Simulation summary

## pristine (111) facet of Pt, ordered monolayer of the alcohol C18H38O (R-OH → RO* + ½ H2, R = octadecyl), 3.75 × 10¹⁴ molecules/cm², 1 per cell
r2SCAN+rVV10 on rev-vdW-DF2 geometries results
remark: not checked against measurements
grafting energy per molecule from the vapour onto the ungrafted surface (favourable when negative): -1.24 eV
substrate work function before coating: 5.84 eV

## pristine (110) facet of Ta, ordered monolayer of the alcohol C10H5F17O (R-OH → RO* + ½ H2, R = 1H,1H,2H,2H-perfluorodecyl), 3.26 × 10¹⁴ molecules/cm², 1 per cell
rev-vdW-DF2 results
remark: not checked against measurements
grafting energy per molecule from the vapour onto the ungrafted surface (favourable when negative): -2.95 eV
energy change per unit area on reaction of the gas with the uncoated surface (negative if energy is released): -9.6 eV/nm²
substrate work function before coating: 5.00 eV

## ZrO₂(001) (monoclinic, clean surface), ordered monolayer of C6H6O (R-OH → RO* + H*, R = phenyl, H* on a surface anion), 3.73 × 10¹⁴ molecules/cm², 1 per cell
optB88-vdW on rev-vdW-DF2 geometries results
remark: not checked against measurements; the surface may rebuild to a lower form
grafting energy per molecule from the vapour onto the ungrafted surface (favourable when negative): -2.24 eV

## bare ZrN(100), ordered monolayer of the carboxylic acid C5H10O2 (R-COOH → RCOO* + ½ H2, R = butyl), 3.18 molecules per nm², 1 per cell
r2SCAN+rVV10 on rev-vdW-DF2 geometries results
remark: not checked against measurements
grafting energy per molecule from the vapour onto the ungrafted surface (favourable when negative): -3.58 eV
substrate work function before coating: 2.28 eV